First-principles data

r²SCAN run on CaHf3B8 [P6/mmm] finished: volume = 10 Å^3/atom
r²SCAN+rVV10 run on KNaCuAsO4 [I-4] finished: volume = 14 Å^3/atom
r²SCAN+rVV10 run on LiW2O4Br5 [P-1] finished: volume = 22 Å^3/atom
HSE run on SrLa2Se2S2 [Fdd2] finished: volume = 26 Å^3/atom